Relaxed structures from a DFT study of these cases:
- N on O's site with added H near the interface of amorphous Al2O3 on amorphous In3GaZn2O8
- N on O's site near the interface of amorphous Al2O3 on amorphous In3GaZn2O8

They can include metastable forms and reference structures, such as a clean host or a free molecule. Learned potentials proposed many of the starting structures, and made any amorphous part.

A periodic cell (Al52Ga10HIn30NO157Zn20, charge +2), relaxed in r2SCAN:
271
Lattice="11 0 0 0 11 0 0 0 26.1985" pbc="T T T"
O 0.35 10.157 0.202
In 8.282 3.463 0.322
O 7.54 9.433 0.277
In 2.528 3.681 0.605
O 5.586 7.083 0.623
Zn 3.551 0.29 0.711
Zn 6.84 0.171 0.808
Ga 5.712 5.182 1.045
O 9.228 5.151 0.987
In 3.513 7.45 1.112
In 9.413 9.237 1.127
O 5.955 3.12 1.18
O 1.37 7.848 1.18
In 10.966 6.279 1.281
O 3.828 5.183 1.404
Zn 10.994 2.299 1.541
O 9.138 2.187 1.7
O 3.295 9.668 1.739
O 3.371 1.96 1.802
Zn 1.341 9.762 2.003
O 1.277 3.462 2.427
O 9.412 7.516 2.387
O 5.881 10.967 2.517
O 0.83 0.682 2.622
Zn 8.434 5.701 2.66
O 8.866 10.512 2.719
In 5.286 2.025 2.83
O 6.51 5.57 2.772
O 4.052 7.256 3.173
Ga 2.245 1.744 3.299
Zn 4.073 5.128 3.369
Zn 8.873 2.656 3.521
O 0.586 6.472 3.505
In 4.272 9.587 3.571
Ga 10.357 0.021 3.681
O 0.235 9.348 3.718
O 7.145 1.949 3.947
O 9.396 4.472 3.949
Ga 10.205 7.673 4.099
O 3.624 0.598 4.203
O 4.655 3.485 4.232
In 0.583 4.44 4.235
In 7.234 10.684 4.22
Zn 2.392 7.119 4.265
In 6.312 6.811 4.516
O 10.085 1.493 4.746
O 5.954 8.978 4.704
O 2.588 5.28 4.77
O 1.731 2.606 4.86
O 8.466 7.132 4.947
O 3.063 8.709 5.22
Zn 1.234 9.245 5.462
O 8.842 10.162 5.603
In 6.323 2.851 5.659
O 6.797 4.922 5.764
O 10.868 7.915 5.936
O 6.333 0.618 6.026
Zn 4.186 0.71 6.047
In 3.127 3.783 5.989
In 8.881 4.977 5.987
O 5.032 6.701 6.201
Zn 1.082 1.585 6.316
O 10.97 4.715 6.267
In 9.081 1.02 6.548
O 1.436 10.697 6.6
O 4.523 2.552 6.8
O 8.224 2.932 6.802
In 8.787 8.396 6.782
In 4.673 8.586 6.768
Zn 0.172 6.417 7.19
Zn 5.775 5.404 7.416
O 1.998 2.867 7.609
O 9.157 6.441 7.586
O 4.267 10.47 7.577
O 10.789 1.236 7.816
O 6.895 8.814 7.779
In 6.325 10.969 8.057
Ga 0.538 10.472 8.158
O 8.28 0.615 8.482
O 4.179 4.962 8.536
O 10.057 9.347 8.555
O 5.856 1.87 8.906
In 3.74 2.796 8.915
In 7.723 2.818 8.895
N 1.18 6.432 8.899
In 0.346 2.976 9.034
O 6.898 4.833 8.987
O 4.374 8.093 9.011
H 1.228 5.421 9.087
Zn 3.136 6.598 9.19
Zn 8.704 5.637 9.273
O 9.482 3.845 9.598
O 1.559 10.04 9.604
In 3.703 10.043 9.749
In 6.528 8.263 9.81
Ga 10.21 8.224 10.046
O 1.919 3.733 10.139
O 0.468 6.862 10.134
O 5.926 10.285 10.149
O 3.326 1.126 10.208
In 9.21 0.166 10.288
O 8.546 7.36 10.259
In 5.285 4.989 10.442
O 10.764 1.508 10.539
Zn 1.436 0.605 10.771
Zn 5.962 1.399 10.842
O 4.785 3.118 10.896
O 7.903 1.698 10.957
O 3.408 6.105 11.151
O 6.122 6.69 11.161
O 9.961 9.537 11.405
In 9.3 2.964 11.844
In 1.768 4.941 11.848
O 3.618 9.511 11.892
Ga 3.519 2.177 11.983
Zn 7.965 6.482 12.05
O 10.927 4.051 12.347
In 4.441 7.533 12.298
O 7.921 4.575 12.408
O 2.133 0.971 12.523
O 5.09 1.262 12.736
O 6.14 8.672 12.737
Zn 5.334 10.363 12.863
O 2.98 3.64 12.957
Ga 9.941 8.979 13.219
O 9.998 1.404 13.286
O 8.662 7.658 13.384
O 0.625 8.326 13.575
In 2.385 9.547 13.609
Ga 0.794 1.372 13.701
O 1.134 5.571 14.001
O 3.331 7.598 13.988
O 5.685 3.919 14.103
Al 0.012 4.237 14.09
Al 7.529 4.27 14.135
Ga 5.904 2.076 14.229
O 7.709 2.454 14.371
Zn 3.83 4.415 14.434
In 7.145 8.61 14.561
O 6.343 10.599 14.637
O 0.892 2.864 14.745
O 1.131 10.863 14.675
O 9.433 4.583 14.775
Al 0.82 7.064 14.824
O 9.384 9.915 14.753
In 9.104 1.089 15.207
O 7.264 5.729 15.248
O 10.224 7.237 15.697
O 3.075 9.448 15.68
O 4.039 5.8 15.85
Al 8.975 5.957 15.826
Al 3.626 7.681 15.824
O 5.224 1.634 15.932
O 5.623 7.724 15.905
O 1.899 6.932 16.194
Al 9.793 8.928 16.231
Al 6.109 0.113 16.296
O 2.983 3.56 16.28
Al 5.774 5.892 16.327
Al 1.797 10.507 16.316
Al 1.187 2.655 16.52
O 8.097 8.481 16.577
O 10.342 2.084 16.692
Al 2.33 5.235 16.671
O 7.798 0.431 16.781
O 2.027 1.153 16.877
Al 4.512 2.917 16.975
O 0.606 4.333 17.038
O 0.257 9.682 16.964
O 5.73 4.217 17.169
O 8.868 5.14 17.39
O 5.486 9.868 17.372
Al 9.752 3.577 17.461
Al 6.552 8.298 17.459
O 3.836 7.773 17.833
O 8.011 2.894 17.865
O 6.636 6.43 17.922
Al 7.26 4.492 18.072
O 2.564 10.255 18.201
Al 4.079 9.421 18.332
Al 7.895 1.234 18.357
O 2.514 5.331 18.427
O 4.176 2.059 18.451
Al 2.506 1.141 18.711
Al 0.801 9.613 18.7
O 1.39 2.595 18.798
Al 2.702 6.985 18.935
Al 1.092 4.399 19.096
O 6.445 0.606 19.172
O 10.155 3.513 19.243
O 1.313 8.002 19.191
O 6.823 8.572 19.22
O 10.14 9.096 19.327
O 9.306 0.892 19.379
O 0.002 5.756 19.501
O 0.777 0.226 19.566
Al 10.861 1.866 19.56
Al 7.205 6.838 19.669
O 7.498 4.774 19.843
Al 5.043 1.554 19.944
Al 10.65 7.45 19.958
Al 9.41 5.059 20.064
O 8.902 6.832 20.089
O 4.517 9.379 20.128
Al 6.364 10.004 20.292
Al 9.45 10.365 20.283
O 3.339 0.882 20.384
O 3.429 6.794 20.527
O 5.918 6.413 20.842
O 5.89 2.861 20.924
O 1.825 4.327 20.895
O 7.947 10.216 21.095
O 0.413 1.928 21.29
Al 6.1 4.669 21.288
Al 4.806 7.779 21.275
O 5.541 0.38 21.402
Al 0.926 0.208 21.476
Al 3.768 10.485 21.483
Al 2.944 5.508 21.621
O 2.053 9.839 21.559
O 0.147 7.428 21.672
O 9.77 4.678 21.77
O 10.387 10.417 21.754
O 6.15 8.778 21.951
Al 1.374 3.108 22.097
Al 6.416 1.723 22.246
O 4.357 4.578 22.183
Al 1.706 8.165 22.406
Al 0.169 5.769 22.601
O 3.629 8.285 22.581
O 8.111 2.141 22.695
Al 7.558 9.487 22.652
O 7.15 4.781 22.808
O 1.943 6.33 22.809
Al 8.702 3.864 22.922
O 2.783 2.393 22.951
O 3.953 10.885 23.313
O 0.986 0.445 23.43
O 0.72 4.077 23.361
Al 10.442 9.97 23.435
Al 4.127 3.404 23.5
O 8.988 8.836 23.481
O 7.027 10.949 23.64
O 5.562 2.36 23.679
Al 2.633 0.871 23.862
O 0.755 8.825 23.887
O 10.181 5.962 24.055
O 5.015 6.387 24.078
Al 8.323 1.185 24.225
Al 6.553 5.69 24.239
Al 4.128 7.843 24.203
Al 5.373 10.71 24.358
Al 9.3 7.368 24.497
O 9.782 0.267 24.559
O 9.27 3.514 24.573
O 5.381 9.014 24.828
Al 10.958 4.099 24.941
O 7.59 7.028 24.853
Al 0.473 0.699 25.305
O 3.981 3.369 25.279
O 2.821 8.04 25.358
O 2.298 0.715 25.541
O 7.418 1.72 25.65
Al 5.649 2.557 25.604
O 6.543 4.518 25.575
Al 1.048 8.511 25.649
O 5.165 0.696 25.831
O 0.359 2.428 25.799
Al 6.559 8.132 25.83
O 10.257 7.856 25.906
O 0.976 4.98 26.135

A periodic cell (Al52Ga10HIn30NO157Zn20, charge +4), relaxed in r2SCAN:
271
Lattice="11 0 0 0 11 0 0 0 26.1985" pbc="T T T"
O 0.335 10.133 0.223
In 8.281 3.445 0.346
O 7.519 9.415 0.304
In 2.539 3.655 0.623
Zn 3.547 0.24 0.7
O 5.579 7.078 0.685
Zn 6.816 0.151 0.816
O 9.262 5.078 1.096
Ga 5.716 5.169 1.075
In 3.503 7.425 1.136
In 9.408 9.211 1.109
O 5.943 3.099 1.201
In 10.966 6.255 1.234
O 1.361 7.825 1.187
O 3.823 5.162 1.449
Zn 10.97 2.23 1.562
O 3.375 1.905 1.808
O 9.114 2.183 1.759
O 3.294 9.626 1.764
Zn 1.332 9.741 2.016
O 1.288 3.398 2.44
O 9.448 7.493 2.393
O 5.864 10.951 2.56
O 0.782 0.638 2.685
Zn 8.477 5.68 2.737
O 8.865 10.478 2.715
O 6.552 5.524 2.8
In 5.273 2.026 2.851
O 4.074 7.201 3.24
Ga 2.226 1.702 3.281
Zn 4.033 5.096 3.411
O 0.637 6.41 3.502
Zn 8.867 2.631 3.575
In 4.283 9.591 3.587
O 0.279 9.288 3.76
Ga 10.316 10.914 3.758
O 7.116 1.921 3.979
O 9.483 4.418 4.095
Ga 10.266 7.615 4.081
O 3.537 0.55 4.236
In 0.628 4.419 4.239
In 7.272 10.649 4.206
O 4.617 3.471 4.276
Zn 2.431 7.092 4.346
In 6.289 6.761 4.507
O 10.043 1.426 4.816
O 5.971 8.982 4.75
O 1.729 2.61 4.87
O 2.545 5.255 4.921
O 8.484 7.041 4.938
O 3.101 8.716 5.284
Zn 1.251 9.211 5.511
O 9.01 10.064 5.493
In 6.323 2.735 5.73
O 6.766 4.822 5.804
O 10.971 7.776 5.917
Zn 0.707 1.571 6.014
In 3.15 3.681 6.03
In 8.857 4.908 6.074
Zn 3.523 0.501 6.169
O 6.824 0.594 6.195
O 5.071 6.693 6.237
O 1.547 10.805 6.519
In 8.927 0.886 6.644
O 4.487 2.269 6.716
O 10.954 4.514 6.657
In 8.805 8.358 6.702
In 4.781 8.606 6.756
O 8.278 2.925 6.891
Zn 0.163 6.367 7.251
Zn 5.759 5.38 7.431
O 9.16 6.455 7.589
O 4.341 10.47 7.612
O 10.759 1.289 7.674
O 2.128 2.904 7.786
O 6.931 8.816 7.793
Ga 0.542 10.6 8.077
In 6.409 10.957 8.152
O 10.158 9.316 8.283
In 0.201 3.259 8.613
O 4.143 4.888 8.593
O 8.393 0.592 8.785
In 3.977 2.616 8.799
O 5.961 1.873 8.923
N 1.236 6.854 8.928
In 7.812 2.833 8.953
O 6.854 4.827 8.994
O 4.375 8.098 9.017
Zn 3.23 6.559 9.223
Zn 8.57 5.749 9.264
H 2.209 4.514 9.478
O 1.525 10.163 9.539
O 9.456 4.046 9.629
In 6.486 8.312 9.821
In 3.673 10.039 9.758
O 1.353 4.589 9.932
O 0.755 7.474 9.891
Ga 10.009 8.529 9.921
O 3.361 1.132 10.177
O 8.539 7.467 10.243
O 5.886 10.317 10.201
O 10.883 1.874 10.347
In 5.325 4.942 10.505
Zn 1.44 0.829 10.584
In 9.331 0.54 10.776
Zn 6.02 1.424 10.886
O 4.721 3.091 10.855
O 7.883 2.024 11.057
O 6.109 6.704 11.117
O 3.402 6.073 11.184
O 9.974 9.648 11.407
In 9.361 3.348 11.77
O 3.633 9.479 11.867
Ga 3.553 2.099 12.016
In 1.782 5.022 12.073
Zn 7.894 6.618 12.094
In 4.46 7.515 12.315
O 2.108 0.929 12.41
O 7.861 4.721 12.412
O 10.968 4.18 12.578
O 5.124 1.244 12.727
O 6.163 8.646 12.733
O 3.003 3.595 12.922
Zn 5.341 10.336 12.85
O 9.95 1.259 12.977
Ga 9.972 9.013 13.23
O 8.668 7.737 13.387
O 0.623 8.257 13.511
Ga 0.725 1.276 13.554
In 2.379 9.515 13.563
O 3.314 7.581 13.966
O 5.704 3.886 14.064
Al 7.534 4.302 14.141
Ga 5.957 2.049 14.239
O 1.268 5.543 14.169
O 7.759 2.466 14.339
Al 0.071 4.243 14.418
Zn 3.86 4.346 14.45
In 7.132 8.624 14.584
O 6.343 10.621 14.618
O 1.094 10.806 14.592
O 0.848 2.683 14.661
O 9.374 4.607 14.78
O 9.399 9.945 14.76
Al 0.819 7.093 14.859
In 9.104 1.075 15.155
O 7.227 5.76 15.241
O 3.088 9.466 15.62
O 10.207 7.256 15.687
O 4.01 5.803 15.814
Al 8.935 5.99 15.84
Al 3.62 7.696 15.819
O 5.233 1.641 15.923
O 5.602 7.736 15.894
O 2.974 3.543 16.217
O 1.898 7.016 16.223
Al 9.779 8.943 16.248
Al 6.098 0.113 16.298
Al 5.738 5.905 16.328
Al 1.788 10.492 16.261
Al 1.182 2.618 16.457
O 0.527 4.366 16.526
Al 2.258 5.243 16.55
O 8.083 8.476 16.57
O 10.308 2.073 16.651
O 7.793 0.431 16.755
O 2.023 1.126 16.827
O 0.259 9.686 16.934
Al 4.495 2.921 16.959
O 5.704 4.229 17.153
Al 9.687 3.568 17.397
O 8.847 5.155 17.391
O 5.474 9.863 17.362
Al 6.531 8.297 17.465
O 7.979 2.902 17.837
O 3.841 7.759 17.821
O 6.613 6.436 17.917
Al 7.23 4.505 18.072
O 2.563 10.242 18.166
Al 7.878 1.237 18.333
O 2.387 5.306 18.327
Al 4.069 9.408 18.331
O 4.152 2.067 18.431
O 1.359 2.65 18.646
Al 2.489 1.135 18.667
Al 0.807 9.618 18.672
Al 2.667 6.954 18.878
O 6.427 0.618 19.149
O 10.169 3.535 19.162
Al 1.134 4.386 19.242
O 1.3 7.998 19.165
O 6.81 8.575 19.219
O 9.298 0.9 19.348
O 10.142 9.114 19.302
O 0.797 0.259 19.501
Al 10.85 1.872 19.492
O 0.03 5.741 19.552
Al 7.198 6.841 19.669
O 7.489 4.78 19.838
Al 5.029 1.575 19.932
Al 10.651 7.461 19.95
Al 9.4 5.058 20.041
O 8.908 6.832 20.038
O 4.498 9.384 20.12
Al 6.347 10.014 20.286
Al 9.431 10.372 20.262
O 3.315 0.903 20.361
O 3.418 6.752 20.47
O 5.877 2.875 20.926
O 1.895 4.272 20.907
O 5.916 6.421 20.851
O 7.934 10.224 21.084
O 0.44 1.951 21.215
Al 4.782 7.78 21.247
Al 6.098 4.678 21.308
Al 0.934 0.224 21.438
O 5.526 0.399 21.383
O 2.056 9.844 21.542
Al 3.763 10.514 21.457
Al 2.957 5.515 21.634
O 9.761 4.657 21.742
O 0.119 7.457 21.669
O 10.39 10.438 21.717
O 6.118 8.796 21.94
Al 1.383 3.078 22.119
Al 6.409 1.734 22.247
O 4.366 4.596 22.215
Al 1.688 8.165 22.396
Al 0.125 5.771 22.592
O 3.605 8.214 22.574
Al 7.535 9.49 22.639
O 8.105 2.148 22.707
O 7.151 4.786 22.829
O 1.896 6.309 22.782
Al 8.71 3.874 22.941
O 2.796 2.392 22.974
O 3.952 10.863 23.295
O 0.981 0.48 23.394
O 0.688 4.051 23.355
Al 10.425 9.964 23.394
Al 4.134 3.411 23.524
O 8.971 8.837 23.456
O 7.015 10.945 23.638
O 5.563 2.36 23.694
Al 2.635 0.851 23.853
O 0.752 8.847 23.883
O 10.106 5.958 24.01
Al 8.318 1.18 24.229
O 4.999 6.357 24.158
Al 4.112 7.817 24.208
Al 6.552 5.68 24.268
Al 5.365 10.688 24.352
O 9.78 0.245 24.544
Al 9.271 7.374 24.477
O 9.274 3.485 24.598
O 5.361 8.996 24.836
O 7.574 7.032 24.877
Al 10.979 3.995 24.954
Al 0.469 0.653 25.292
O 3.986 3.354 25.305
O 2.808 8.018 25.368
O 2.292 0.641 25.527
Al 5.648 2.531 25.619
O 6.562 4.515 25.616
Al 1.045 8.502 25.643
O 7.419 1.7 25.671
O 5.161 0.67 25.835
O 0.36 2.366 25.826
O 10.254 7.829 25.888
Al 6.53 8.118 25.852
O 0.975 4.925 26.125

A periodic cell (Al52Ga10HIn30NO157Zn20, charge +4, net moment 2 μB), relaxed in r2SCAN:
271
Lattice="11 0 0 0 11 0 0 0 26.1985" pbc="T T T"
O 0.324 10.072 0.242
O 7.551 9.387 0.289
In 8.28 3.349 0.366
In 2.584 3.809 0.547
Zn 6.797 0.135 0.678
Zn 3.505 0.413 0.712
O 5.612 7.132 0.668
O 9.224 5.053 0.926
Ga 5.797 5.239 1.033
In 9.432 9.089 1.027
In 0.045 6.05 1.075
In 3.522 7.447 1.099
O 6.019 3.127 1.202
O 1.352 7.718 1.212
O 3.909 5.226 1.389
Zn 0.015 2.66 1.596
O 3.27 9.749 1.706
O 3.284 2.155 1.854
O 9.186 2.196 1.899
Zn 1.359 9.669 1.95
O 0.94 4.291 2.242
O 5.925 0.076 2.414
O 9.678 7.353 2.354
O 0.87 0.94 2.5
Zn 8.563 5.592 2.651
O 8.979 10.328 2.725
In 5.306 2.065 2.838
O 6.641 5.67 2.757
O 3.94 7.333 3.173
Ga 10.425 0.232 3.401
Ga 2.354 1.648 3.395
Zn 4.147 5.259 3.353
In 4.317 9.549 3.493
Zn 8.795 2.692 3.69
O 0.326 9.546 3.726
Ga 10.194 7.975 4.008
In 7.33 10.63 4.022
O 3.697 0.572 4.133
O 9.433 4.506 4.082
O 7.085 1.809 4.21
O 4.796 3.633 4.164
In 0.633 4.625 4.304
O 6.094 9.014 4.367
In 6.603 6.971 4.481
Zn 2.584 7.195 4.626
O 10.019 1.39 4.742
O 2.672 5.286 4.707
O 0.548 6.922 4.7
O 1.74 2.702 4.778
O 8.624 7.791 4.974
O 3.208 8.899 5.309
Zn 1.377 9.55 5.405
In 6.254 3.129 5.616
O 7.057 5.114 5.676
Zn 3.706 0.503 6.101
O 5.266 6.861 6.104
O 7.885 10.506 6.123
In 3.138 3.954 6.163
In 9.047 4.807 6.227
Zn 1.112 1.718 6.331
O 0.11 4.707 6.364
O 4.502 2.298 6.502
In 9.133 1.094 6.604
O 1.883 10.939 6.635
Zn 0.148 6.733 6.705
O 10.917 8.993 6.654
O 8.092 2.924 6.757
In 4.562 8.482 7.031
In 8.737 8.63 6.985
O 2.719 6.791 7.157
Zn 5.955 5.56 7.311
O 9.314 6.61 7.501
O 4.609 10.504 7.509
O 10.882 1.076 7.724
O 2.033 2.905 7.663
N 1.752 6.922 7.931
O 4.279 4.633 7.974
Ga 0.532 10.239 7.986
O 6.891 8.685 8.068
In 6.56 10.854 8.155
O 8.34 0.824 8.543
In 3.972 2.53 8.617
O 5.935 1.807 8.884
O 6.857 4.925 8.901
In 7.738 2.93 8.951
O 9.827 9.544 8.953
In 0.408 2.989 9.094
O 9.569 4.013 9.125
Zn 8.621 5.758 9.146
O 4.232 8.201 9.16
O 1.627 9.739 9.48
H 0.14 6.392 9.746
Zn 2.255 7.765 9.761
In 3.879 10.207 9.794
O 3.138 1.119 9.913
In 4.644 5.216 10.003
In 6.46 8.272 10.137
O 6.01 10.347 10.243
In 9.23 0.254 10.339
Ga 9.944 8.328 10.335
O 1.839 3.763 10.396
O 0.314 7.038 10.448
O 8.42 7.271 10.399
O 10.856 1.464 10.462
O 4.576 3.254 10.645
Zn 1.423 0.4 10.672
Zn 5.917 1.701 10.921
O 7.913 1.877 10.936
O 3.002 6.401 10.975
O 5.851 6.473 11.097
Ga 2.995 2.7 11.548
O 9.832 9.639 11.636
In 1.468 5.207 11.946
O 3.573 9.493 11.879
Zn 7.847 6.396 12.139
O 2.08 1.253 12.302
In 9.051 2.878 12.308
In 4.375 7.447 12.286
O 10.729 4.032 12.444
O 6.167 8.588 12.533
O 7.813 4.583 12.608
O 5.223 1.248 12.651
Zn 5.433 10.36 12.738
O 2.975 4.042 12.828
O 10.002 1.275 13.332
O 8.614 7.622 13.448
Ga 9.887 8.991 13.379
Ga 0.831 1.404 13.62
In 2.41 9.455 13.633
O 0.584 8.329 13.665
O 0.928 5.637 14.017
O 3.337 7.516 13.988
Ga 5.855 2.036 14.174
Al 10.917 4.234 14.198
O 7.72 2.41 14.284
O 5.635 3.866 14.286
Al 7.427 4.262 14.309
Zn 3.786 4.413 14.446
In 7.043 8.483 14.554
O 6.263 10.425 14.613
O 1.261 10.905 14.569
O 0.882 2.863 14.72
Al 0.716 7.085 14.934
O 9.36 9.914 14.882
O 9.361 4.514 14.988
In 9.106 1.044 15.267
O 7.209 5.731 15.356
O 3.039 9.377 15.684
O 10.158 7.237 15.811
O 5.216 1.563 15.885
O 3.988 5.766 15.902
Al 3.591 7.63 15.861
O 5.559 7.681 15.917
Al 8.902 5.98 15.966
O 1.868 6.896 16.214
Al 6.065 0.03 16.252
O 2.961 3.52 16.259
Al 1.789 10.491 16.274
Al 5.7 5.852 16.412
Al 9.715 8.922 16.35
Al 1.179 2.631 16.511
O 8.025 8.407 16.606
O 10.336 2.059 16.688
Al 2.305 5.194 16.686
O 7.739 0.388 16.765
O 2.014 1.123 16.842
Al 4.495 2.852 16.936
O 0.251 9.68 16.928
O 0.578 4.321 16.983
O 5.684 4.167 17.212
Al 9.725 3.575 17.414
O 5.445 9.832 17.38
O 8.828 5.149 17.523
Al 6.485 8.265 17.487
O 7.985 2.863 17.809
O 3.807 7.742 17.85
O 6.552 6.405 17.967
Al 7.208 4.436 18.115
O 2.543 10.233 18.184
Al 7.842 1.208 18.339
O 4.147 1.998 18.416
O 2.483 5.295 18.433
Al 4.044 9.392 18.351
Al 2.481 1.109 18.679
O 1.361 2.566 18.741
Al 0.784 9.588 18.663
Al 2.663 6.952 18.943
Al 1.067 4.363 19.1
O 6.409 0.591 19.182
O 10.137 3.484 19.2
O 1.28 7.983 19.185
O 6.774 8.554 19.241
O 9.268 0.857 19.338
O 10.094 9.07 19.258
O 0.742 0.19 19.522
Al 10.824 1.831 19.505
O 10.989 5.731 19.495
Al 7.159 6.824 19.687
Al 4.995 1.537 19.933
O 7.443 4.726 19.869
Al 10.611 7.427 19.934
Al 9.37 5.037 19.987
O 8.866 6.806 20.044
O 4.476 9.36 20.143
Al 9.411 10.331 20.25
Al 6.325 9.992 20.3
O 3.283 0.873 20.379
O 3.394 6.773 20.532
O 5.82 2.84 20.925
O 1.836 4.272 20.859
O 5.888 6.401 20.873
O 7.915 10.201 21.086
O 0.396 1.879 21.238
Al 6.065 4.646 21.286
Al 4.772 7.768 21.284
Al 0.897 0.165 21.411
O 5.487 0.358 21.403
Al 3.728 10.483 21.476
Al 2.912 5.478 21.615
O 2.026 9.809 21.556
O 9.718 4.659 21.694
O 0.086 7.408 21.659
O 10.362 10.378 21.719
Al 1.374 3.045 22.035
O 6.111 8.778 21.981
Al 6.396 1.69 22.224
O 4.33 4.579 22.212
Al 1.662 8.118 22.387
Al 0.101 5.708 22.533
O 8.091 2.126 22.605
O 3.581 8.229 22.594
Al 7.534 9.5 22.656
O 7.116 4.758 22.807
O 1.866 6.272 22.782
Al 8.671 3.85 22.857
O 2.751 2.361 22.965
O 0.624 3.983 23.254
O 3.893 10.863 23.32
O 0.918 0.407 23.445
Al 10.441 9.979 23.418
Al 4.112 3.365 23.482
O 8.973 8.835 23.478
O 7.013 10.982 23.628
O 5.559 2.339 23.673
Al 2.561 0.836 23.866
O 0.731 8.792 23.879
O 10.067 5.843 23.985
Al 8.367 1.279 24.189
Al 6.542 5.671 24.231
O 5.013 6.407 24.171
Al 4.119 7.861 24.209
Al 5.345 10.745 24.323
Al 9.284 7.319 24.411
O 9.208 3.337 24.506
O 9.747 0.242 24.589
Al 10.907 3.969 24.831
O 7.584 7.013 24.838
O 5.363 9.05 24.834
O 4.005 3.378 25.269
Al 0.403 0.687 25.357
O 2.808 8.036 25.377
O 2.22 0.752 25.56
Al 5.66 2.581 25.585
O 6.562 4.501 25.578
Al 1.039 8.436 25.62
O 7.414 1.685 25.654
O 5.117 0.731 25.812
O 1.062 4.928 25.826
O 10.284 7.726 25.836
Al 6.545 8.124 25.785
O 0.22 2.411 25.86
